Crystal & Symmetry & Method & Remark & ω_max(Γ) [cm-1] \\
\hline
NaLiHfMoO6 & R3 & PET-MAD-S 1.6+D3(BJ) (machine-learned potential) & without LO-TO splitting & 890 \\